Within LAK ΔSCF on r2SCAN geometries, a Hf atom (bonded to 7 O at 2.01 to 2.81 Å; 3.1 Å into the monoclinic HfO2(010) from the electrode's outer plane) in a stack of monoclinic HfO2(010) between TiN(001) electrodes with 7.5 more O per nm² (remark: atoms' shifts narrowly missed their lab check; one small model of the interface; the oxide's binding energies are probably too high) is found to have a ΔEB(Hf 4f) relative to HfF4 vapor (solid referred to the Fermi level, vapor to the vacuum level) of -8.62 eV.